First-principles data

r²SCAN run on cotunnite HfO2 [Pnma], +1.2% biaxial strain in the (001) plane finished: strain energy = 3.857 meV atom⁻¹, average in-plane stress (tensile positive) = 5.081 GPa
r²SCAN run on stannite copper cadmium tin selenide [#121], ε_[001] = +4.5%, uniaxial finished: strain energy = 5.856 meV atom⁻¹, σ (uniaxial, tension positive) = 1.801 GPa
r2SCAN+D4 run on Ca3S2Te [#164], biaxially strained by -2.25% in the (0001) plane finished: strain energy = 8.941 meV atom⁻¹, average in-plane stress (tensile positive) = -2.474 GPa
Tersoff (force field) run on wurtzite ZnO [P63mc], +5.4% shear strain between [1-100] and [11-20] finished: strain energy = 4.500 meV atom⁻¹, shear component of the stress tensor = 1.964 GPa
PET-OMAD-S (machine-learned potential) run on Al2TeSe4 [I4/m], -2% uniaxial strain along [110] finished: strain energy = 1.254 meV atom⁻¹, σ (uniaxial, tension positive) = -0.820 GPa
DFT-LDA run on rock-salt strontium monoxide [#225], biaxially strained by +1.6% in the (001) plane finished: strain energy = 5.378 meV atom⁻¹, average in-plane stress (tensile positive) = 3.394 GPa
r²SCAN run on IrIn6 [P4/mmm], -3% biaxial strain in the (001) plane, other dimensions held (remark: doubtful: two programs disagree under PBEsol) finished: strain energy = 20.06 meV atom⁻¹
r²SCAN run on Ca6ZrSe8 [#225], biaxially strained by -1.5% in the (001) plane finished: strain energy = 4.529 meV atom⁻¹, average in-plane stress (tensile positive) = -1.842 GPa
r²SCAN run on Ga3AlPAs3 [Amm2], +1.5% biaxial strain in the (001) plane, other dimensions held finished: strain energy = 5.291 meV atom⁻¹, average in-plane stress (tensile positive) = 2.469 GPa
PET-OMat-S (machine-learned potential) run on Au4Si [#121], ε_[110] = -1.5%, uniaxial finished: strain energy = 0.418 meV atom⁻¹, σ (uniaxial, tension positive) = -0.465 GPa
PET-MAD-S 1.6 (machine-learned potential) run on ordered Sn0.25Si0.75 [#115], ε_[100] = +3%, uniaxial finished: strain energy = 6.578 meV atom⁻¹, σ (uniaxial, tension positive) = 3.091 GPa
r2SCAN+D3(BJ) run on HfSnPt2Se8 [P2/m], -1.2% uniaxial strain along [100] finished: strain energy = 1.086 meV atom⁻¹, σ (uniaxial, tension positive) = -1.194 GPa
rigid-ion Morse (force field) run on delafossite copper(I) aluminate [#166], -3% (11-20) biaxial strain, out-of-plane dimension fixed finished: strain energy = 36.86 meV atom⁻¹, average in-plane stress (tensile positive) = -21.90 GPa
r²SCAN run on mohite (dicopper tin trisulfide), ε_[001] = +0.5%, uniaxial finished: strain energy = 0.123 meV atom⁻¹, σ (uniaxial, tension positive) = 0.400 GPa
DFT-LDA run on ZnS (zinc(II) sulfide) [#156], biaxially strained by -0.5% in the (10-10) plane finished: strain energy = 0.440 meV atom⁻¹, average in-plane stress (tensile positive) = -0.752 GPa
PET-OMAD-S (machine-learned potential) run on hexagonal diamond Si [P63/mmc], +1% biaxial strain in the (11-20) plane finished: strain energy = 2.352 meV atom⁻¹, average in-plane stress (tensile positive) = 1.842 GPa
DFT-LDA run on delafossite silver indium oxide, ε_[11-20] = +1%, uniaxial finished: strain energy = 0.580 meV atom⁻¹, σ (uniaxial, tension positive) = 1.298 GPa
r2SCAN+SOC run on Pt5Au [#123], biaxially strained by -2.4% in the (001) plane (remark: doubtful) finished: strain energy = 13.74 meV atom⁻¹
OFR2 run on Sc3Pd2Ni [#123], -3% uniaxial deformation along [110], cell otherwise fixed (remark: doubtful) finished: strain energy = 8.936 meV atom⁻¹
SCAN run on CdTe (cadmium(II) telluride), applied [001]–[110] shear of +1.12% finished: strain energy = 0.175 meV atom⁻¹, shear component of the stress tensor = 0.182 GPa
MEAM (force field) run on TiN (titanium(III) nitride), biaxially strained by +1.2% in the (111) plane finished: strain energy = 4.222 meV atom⁻¹, average in-plane stress (tensile positive) = 5.713 GPa
PET-OMat-S+D3(BJ) (machine-learned potential) run on NaH2N [#113], biaxially strained by -0.5% in the (001) plane finished: strain energy = 0.100 meV atom⁻¹, average in-plane stress (tensile positive) = -0.343 GPa
r²SCAN run on Nb2O5 (niobia) [#12], ε_[100] = +1.6%, uniaxial finished: strain energy = 0.473 meV atom⁻¹, σ (uniaxial, tension positive) = 0.535 GPa
GGA-PBEsol run on In2Ga4AlP7 [#44], ε_[100] = +1%, uniaxial finished: strain energy = 0.778 meV atom⁻¹, σ (uniaxial, tension positive) = 1.150 GPa